Computed values

We ran r2SCAN+rVV10 on monoclinic WF5 (C2/c) and found that its shortest distance from W to its first shell of neighbours is 1.858 Å and its longest distance from W to its first shell of neighbours is 1.980 Å.

We ran r2SCAN meta-GGA on monoclinic MoNb3W4 (Cm) and found that its shortest distance from W to its first shell of neighbours is 2.745 Å and its longest distance from W to its first shell of neighbours is 2.812 Å.

When monoclinic AlWO4 (C2/m) is calculated with HSE06 hybrid DFT, the shortest distance from W to its first shell of neighbours is 1.899 Å and the longest distance from W to its first shell of neighbours is 2.020 Å.

We ran HSE06+D3 on monoclinic ordered W0.5Mo0.5Se2 (Cm) and found that its shortest distance from W to its first shell of neighbours is 2.507 Å and its longest distance from W to its first shell of neighbours is 2.513 Å.